AgCu2I4 (P-42m) by GFN1-xTB (tight binding) → compression modulus 21 GPa
La2Ge2Te (R-3m) by PET-OMat-S (machine-learned potential) → compression modulus 53 GPa
BiGaS3 (P21/m) by DFT (PBEsol) → compression modulus 22 GPa
Ti$_6$Mn$_4$FeRu (I4/mmm, no. 139) by PET-OMat-S (machine-learned potential) → compression modulus 168 GPa
Cd$_2$Zn$_2$S$_3$Te (P3m1, no. 156) by MACE-MPA-0 (machine-learned potential) → compression modulus 45 GPa
AlBNP (Pmc21) by DFT (PBEsol) → compression modulus 168 GPa
Ba$_4$MgTe$_5$ (I4/mmm, no. 139) by PET-OMat-S (machine-learned potential) → compression modulus 28 GPa
K2GaO2F (P-3m1) by PET-OMat-S (machine-learned potential) → compression modulus 77 GPa
Cd3Zn4S6Se (R3m) by PET-MAD-S 1.6 (machine-learned potential) → compression modulus 64 GPa
TiMnSn$_2$O$_8$ (Immm, no. 71) by DFT (PBEsol) → compression modulus 212 GPa
HfTa$_2$Mo (P4/mmm, no. 123) by DFT (PBEsol) → compression modulus 179 GPa
Sc$_2$NbB$_6$ (P6/mmm, no. 191) by DFT (PBEsol) → compression modulus 237 GPa